| compound | symmetry | system | functional | remark | result |
|---|---|---|---|---|---|
| zinc-blende gallium(III) arsenide | F-43m, cubic | Si-Si pair (Si<sub>As</sub>–Si<sub>As</sub>), charge -1, spin 1/2, about C2v symmetry, nucleus: As with 4 Ga at 2.45 to 2.46 Å, 8.05 Å from the atom with the most spin, mean of 2 alike | DD-PBE0 on HSE06 geometries | probably depends on the cell's size; the isotropic part lacks core polarization | ⁷⁵As isotropic hyperfine coupling constant a<sub>iso</sub> 0.11 MHz; ⁷⁵As dipolar hyperfine coupling A<sub>dip</sub> (A∥ = A<sub>iso</sub> + 2A_dip) 8.27 MHz |
| cubic scandium trialuminide | Pm-3m, cubic | AuCu₃-type structure, shear strain on (001) in [110], with all other stresses allowed to relax | DFT (PBEsol) | the same calculation in r2SCAN missed its lab check; in r2SCAN an instability sets in before the peak | ideal shear strength (first maximum of the true stress) 12.1 GPa |
| β-gallium(III) oxide | C2/m, monoclinic | vacancy-C pair (V<sub>O</sub>–C<sub>O</sub>), first O site 4-coordinate by Ga, mean 2.01 Å, second O site 3-coordinate by Ga, mean 1.87 Å, spin-only moments 1 μB (charge -1) and 0 μB (charge -2), charge -1 in a higher-lying local minimum | DD-r²SCAN | one charge is never the lowest (negative U); the host also self-traps holes; such values missed their lab check | emission linewidth at 0 K for hole capture by the -2 charge state 0.51 eV |
| one Fe atom on free-standing monolayer 1H-MoSe2 with a vacancy of one Mo and all its six Se neighbours | - | where it lands, in a periodic sheet of 74 atoms | HSE06+rVV10 on r²SCAN+rVV10 geometries | - | energy of the highest occupied state referenced to the atom-side vacuum level -5.70 eV; LUMO energy relative to the vacuum level on the atom's side -5.14 eV |